| compound | space group | system | method | remark | formation energy E_f [eV] |
|---|---|---|---|---|---|
| rhombohedral lead metagermanate | #167 | neutral Ge vacancy, vs. pure elements, 40 atoms/cell | GGA-PBEsol | - | 5.84 |
| orthorhombic ordered Si0.5Ge0.5 | #38 | neutral Si-on-Ge antisite (next to 1 Ge and 3 Si), biaxial ε_∥ = -1.2% in (100) ({110} in cubic indices), 32 atoms/cell, Ge-rich chemical potentials | r²SCAN | doubtful: it includes the strain energy of another functional's geometry | -0.04 |
| LiZnNbO4 | P4122 | neutral O interstitial, 28-atom cell, from the pure elements | GGA-PBE | doubtful: it includes the strain energy of another functional's geometry | 1.42 |
| orthorhombic ordered Hf0.25Zr0.75O2 | #25 | neutral O vacancy (site 1 of 6), vs. pure elements, 24 atoms/cell | DFT-LDA | doubtful: it includes the strain energy of another functional's geometry | 6.62 |
| triclinic ordered Ge0.5Si4.5C | #1 | neutral Si vacancy (site 9 of 9), vs. pure elements, 24 atoms/cell | r2SCAN+SOC | doubtful: it includes the strain energy of another functional's geometry | 2.57 |
| Ta2WMoP4 | Amm2 | neutral C interstitial, 24-atom cell, from the pure elements | GGA-PBE | doubtful: it includes the strain energy of another functional's geometry | 3.45 |
| YScIn2Al2N6 | P3m1 | neutral N vacancy (site 2 of 6), 36-atom cell, from the pure elements | SevenNet-0+D3(BJ) (machine-learned potential) | - | 1.81 |
| In4TeSeS2 | - | neutral In vacancy (next to 1 In, 1 S and 2 Te) in a sheet, 32-atom cell, from the pure elements | SevenNet-0 (machine-learned potential) | - | 1.28 |